clean Ru(0001) single-crystal surface, ordered monolayer of the thiol C10H5F17S (R-SH → RS* + ½ H2, R = 1H,1H,2H,2H-perfluorodecyl), 2.27 molecules/nm², 1 per cell / optB88-vdW on rev-vdW-DF2 geometries (remark: not checked against measurements; noisy by about 0.05 eV) / work function of the unfunctionalized surface 5.32 eV
clean Cu(100) single-crystal surface, ordered monolayer of the thiol C12H26S (R-SH → RS* + ½ H2, R = dodecyl), 4.51 molecules/nm², 2 per cell / BEEF-vdW on rev-vdW-DF2 geometries (remark: not checked against measurements) / work function of the unfunctionalized surface 4.73 eV
bare W(110), ordered monolayer of the carboxylic acid C3H6O2 (R-COOH → RCOO* + ½ H2, R = ethyl), 3.54 molecules per nm², 1 per cell / optB88-vdW on rev-vdW-DF2 geometries (remark: not checked against measurements; noisy by about 0.05 eV) / work function of the unfunctionalized surface 5.05 eV
bare (100) surface of TiN, ordered monolayer of the phosphonic acid C4H11O3P (R-PO(OH)2 → RPO3H* + ½ H2, R = butyl), 3.2 molecules/nm², 2 per cell / optB88-vdW on rev-vdW-DF2 geometries (remark: not checked against measurements; noisy by about 0.05 eV) / work function of the unfunctionalized surface 3.19 eV
clean Ir(111) single-crystal surface, ordered monolayer of the thiol C12H26S (R-SH → RS* + ½ H2, R = dodecyl), 5.24 molecules/nm², 1 per cell / rev-vdW-DF2 (remark: not checked against measurements) / work function of the unfunctionalized surface 5.79 eV
clean Mo(110) single-crystal surface, ordered monolayer of the phosphonic acid C8H19O3P (R-PO(OH)2 → RPO3* + H2, R = octyl), 3.58 molecules/nm², 1 per cell / optB88-vdW on rev-vdW-DF2 geometries (remark: not checked against measurements; noisy by about 0.05 eV) / work function of the unfunctionalized surface 4.85 eV
clean Ta(110) single-crystal surface, ordered monolayer of the phosphonic acid C6H7O3P (R-PO(OH)2 → RPO3H* + ½ H2, R = phenyl), 5.21 molecules/nm², 2 per cell / rev-vdW-DF2 (remark: not checked against measurements) / work function of the unfunctionalized surface 5.02 eV
bare Ag(111), ordered monolayer of the phosphonic acid C18H39O3P (R-PO(OH)2 → RPO3H* + ½ H2, R = octadecyl), 4.63 molecules per nm², 1 per cell / optB88-vdW on rev-vdW-DF2 geometries (remark: not checked against measurements; noisy by about 0.05 eV) / work function of the unfunctionalized surface 4.78 eV
clean Co(0001) single-crystal surface, ordered monolayer of the phosphonic acid C4H11O3P (R-PO(OH)2 → RPO3H* + ½ H2, R = butyl), 3.81 molecules/nm², 1 per cell / optB88-vdW on rev-vdW-DF2 geometries (remark: not checked against measurements; noisy by about 0.05 eV) / work function of the unfunctionalized surface 5.23 eV
bare Au(111), ordered monolayer of the thiol C18H38S (R-SH → RS* + ½ H2, R = octadecyl), 4.58 molecules per nm², 1 per cell / rev-vdW-DF2 (remark: not checked against measurements; without the herringbone reconstruction) / work function of the unfunctionalized surface 5.44 eV